DFT results

double perovskite CoO₆Sr₂Te, at 300 K; r²SCAN+U; phonon frequency at 50% of cumulative κ_lat (grain size 100 nm): 70 cm-1; phonon frequency at 90% of cumulative κ_lat (grain size 100 nm): 452 cm-1
Rb₂NaRhH₆ (rubidium sodium rhodium hydride) (space group #164), at 300 K; r²SCAN; lattice thermal conductivity (kL): 3.3 W m-1 K-1; κL (isotopically pure): 3.3 W m-1 K-1; κL at 100 nm grain size: 2.5 W m-1 K-1; phononic thermal diffusivity: 2.5 mm²/s; constant-volume volumetric heat capacity ρc_v: 1.29 MJ/(m³ K); anharmonic phonon line width in % of frequency (heat-capacity-weighted average): 7.3
CdMgSeTe (space group #160); r²SCAN + spin-orbit coupling; intrinsic carrier conc. (T = 900 K): 7e+15 cm⁻³
InAsSe3 (space group Cmc21); HSE06 + spin-orbit coupling; intrinsic a-axis thermopower at 600 K: -361 μV/K; intrinsic a-axis thermopower at 900 K: -248 μV/K; thermopower S (undoped, b direction, 600 K): -832 μV/K; thermopower S (undoped, b direction, 900 K): -554 μV/K; undoped thermopower at 600 K with ∇T along c: -104 μV/K; undoped thermopower at 900 K with ∇T along c: -150 μV/K